First-principles data

With DFT-r2SCAN, we obtain for Tl₂SnI₆ (Fm-3m, #225) a net magnetic moment μ of 0.00 Bohr magnetons per atom.
Calculations on TaOCl₃ (P6₃/m, #176) with r²SCAN+rVV10 yield a net magnetic moment μ of 0.00 Bohr magnetons per atom.